Task: estimate the HSE06 result for RuTiGe [P6̄m2].
Answer: calculated band gap E_g 0.00 eV

Task: estimate the HSE06 result for ZnHg₂Se₃ [P3m1] (under 2 GPa pressure).
Answer: calculated band gap E_g 0.44 eV

Q: What does r2SCAN give for YTeH [P6̄m2] (-1.2% axial strain in the [0001] direction)?
A: The calculated band gap E_g is 1.86 eV.

Task: estimate the HSE06 result for AgSrP [P6̄m2].
Answer: calculated band gap E_g 0.00 eV

Task: estimate the HSE06 result for Ni₃W [Pm3̄n].
Answer: calculated band gap E_g 0.00 eV

Task: estimate the r2SCAN+rVV10 result for Heusler AlNi₂Ta (-0.5% (001) biaxial strain).
Answer: calculated band gap E_g 0.00 eV
Experimentally, unstrained AlNi2Ta (Heusler, Fm-3m) has a band gap of 0 eV (a metal, no gap).

Q: What does HSE12s give for Sc3AlN4 [Pm-3m]?
A: The calculated band gap E_g is 1.61 eV.

Q: What does PBEsol+DMFT give for In₂Ni₉Sb [P3̄m1]?
A: The calculated band gap E_g is 0.00 eV.

Q: What does HISS give for BiNa₂KBr₆ [R3] (biaxially strained by +1.6% in the (0001) plane, cell otherwise fixed)?
A: The calculated band gap E_g is 4.86 eV.

Task: estimate the r2SCAN result for SrAgAuAl3 [P63/mmc].
Answer: calculated band gap E_g 0.00 eV

Q: What does HSE06 give for ordered CaMg₂S₀.₅Se₂.₅ [P1̄]?
A: The calculated band gap E_g is 3.49 eV.

Task: estimate the HSE06 result for Ga₄In₂N₄SbAs [C2].
Answer: calculated band gap E_g 0.00 eV

Task: estimate the r2SCAN result for ZrSi₂O₆ [P3̄1m].
Answer: calculated band gap E_g 4.34 eV

Q: What does HSE06 give for MgAs₃P [Pc]?
A: The calculated band gap E_g is 0.71 eV.

Task: estimate the OFR2 result for SnGe5 [P3m1].
Answer: calculated band gap E_g 0.00 eV

Task: estimate the v2-sregTM result for Ag₂V [Cmcm] (remark: not the ground state).
Answer: calculated band gap E_g 0.00 eV

Q: What does HSE06 give for Ga₂Au₂Ba [I4/mmm] (+2.25% axial strain in the [001] direction)?
A: The calculated band gap E_g is 0.00 eV.

Q: What does optB86b-vdW give for GaCoFeCr [F4̄3m] (lattice parameters set to CrFeCoSi values) (remark: doubtful)?
A: The calculated band gap E_g is 0.00 eV.

Q: What does LDA give for wurtzite BP [P63mc] (+1.6% uniaxial strain along [0001], other dimensions held)?
A: The calculated band gap E_g is 0.79 eV.
As measured, unstrained BP (zinc blende, F-43m) has a band gap of 2.0 eV.

Q: What does HSE03 give for CsLiSnBr4Cl2 [C2]?
A: The calculated band gap E_g is 3.11 eV.

Task: estimate the HSE06 result for B33 NiHf.
Answer: calculated band gap E_g 0.00 eV

Q: What does HSE12s give for NiScSi [P6̄2m] (lattice parameters set to ScNiAl values)?
A: The calculated band gap E_g is 0.00 eV.

Q: What does HISS+SOC give for ordered CdS₀.₄Se₀.₆ [R3̄m]?
A: The calculated band gap E_g is 0.72 eV.

Task: estimate the WC result for AlZnAsS [R3m] (-1.2% (0001) biaxial strain).
Answer: calculated band gap E_g 1.35 eV